| crystal | space group | theory | shear modulus G [GPa] | modulus of elasticity [GPa] |
|---|---|---|---|---|
| Ti3CoC4 | Cmmm | DFT-r2SCAN | 177 | 435 |
| lithium vanadium selenide (LiV3Se4) | P-43m | DFT-r2SCAN | 11 | 31 |
| FeCoAs2 | Cm | DFT-r2SCAN | 23 | 61 |
| intermetallic Ti4Nb3Sn | Im-3m | DFT-r2SCAN | 39 | 107 |